r²SCAN+rVV10 predicts that Sn2InBiS5 (space group Cmc2_1) has a mean Bader effective charge QB of Bi of 1.34 e, a mean Bader effective charge QB of In of 1.30 e, a mean Bader effective charge QB of Sn of 1.08 e and a mean Bader effective charge QB of S of -0.96 e.
r²SCAN predicts that Zn2Ni3Ca (space group P6/mmm) has a mean Bader effective charge QB of Ca of 1.37 e, a mean Bader effective charge QB of Ni of -0.42 e and a mean Bader effective charge QB of Zn of -0.05 e.
r²SCAN gives GaInIr2Fe2Ti2 (space group P-4m2) a mean Bader effective charge QB of Ti of 1.43 e, a mean Bader effective charge QB of Fe of 0.00 e, a mean Bader effective charge QB of Ir of -1.73 e, a mean Bader effective charge QB of In of 0.27 e and a mean Bader effective charge QB of Ga of 0.34 e.
r²SCAN+U predicts that MoCdTlF6 (space group P-31c) has a mean Bader effective charge QB of Tl of 0.93 e, a mean Bader effective charge QB of Cd of 1.51 e, a mean Bader effective charge QB of Mo of 2.16 e and a mean Bader effective charge QB of F of -0.77 e.
r²SCAN+rVV10 gives Na2SnSe3 (space group P21/c) a mean Bader effective charge QB of Na of 0.86 e, a mean Bader effective charge QB of Sn of 1.26 e and a mean Bader effective charge QB of Se of -1.00 e.
r²SCAN+rVV10 gives C17H13FO2 (space group P-1) a mean Bader effective charge QB of C of 0.10 e, a mean Bader effective charge QB of H of 0.11 e, a mean Bader effective charge QB of O of -1.18 e and a mean Bader effective charge QB of F of -0.70 e.
r²SCAN gives SnInMg6 (space group P4/mmm) a mean Bader effective charge QB of Mg of 1.17 e, a mean Bader effective charge QB of In of -3.52 e and a mean Bader effective charge QB of Sn of -3.50 e.
r²SCAN gives RuNi2Sc5 (space group I4/mcm) a mean Bader effective charge QB of Sc of 1.38 e, a mean Bader effective charge QB of Ni of -1.81 e and a mean Bader effective charge QB of Ru of -3.28 e.